DFT results

| formula | space group | system | method | mean lattice thermal conductivity in r2SCAN+U at 300 K [W/(m K)] | lattice thermal conductivity in its worst direction at 300 K by the Boltzmann equation in r2SCAN+U [W/(m K)] | ratio of the best direction's lattice thermal conductivity to the worst's at 300 K by the Boltzmann equation in r2SCAN+U | mean width of the phonons, as a share of their frequency, at 300 K by the Boltzmann equation in r2SCAN+U [%] | share of the lattice thermal conductivity that is tunnelling between modes at 300 K by the Boltzmann equation in r2SCAN+U [%] |
|---|---|---|---|---|---|---|---|---|
| CdNiO6Pd2 | Cmmm, No. 65 | temperature: 300 | Boltzmann equation in r²SCAN+U | 33.8 | 29.44 | 1.38 | 0.62 | 0.58 |